First-principles data

HSE12s predicts that a film, in (100) orientation, of Ag₄Al₃ (≈11-Å-thick layer, film plane {211} in the underlying cubic frame, outermost Ag exchanged for Li) has an E_vac − EF of 2.87 eV. HSEsol predicts that the (0001) surface plane of Zn₆InGa₈ (R3̄, #148) (9.4 Å thick film) has an E_vac − EF of 4.14 eV. HSE12s predicts that the (1 1 0) surface plane of Ni₇Zn₃ (C2/m, #12) (10.3 Å thick film) (remark: doubtful) has an E_vac − EF of 3.96 eV. r²SCAN gives the (1 0 0) surface plane of PuOs₂Si₂ (I4/mmm, #139) (4.1 Å thick film) (remark: doubtful) an E_vac − EF of 4.43 eV.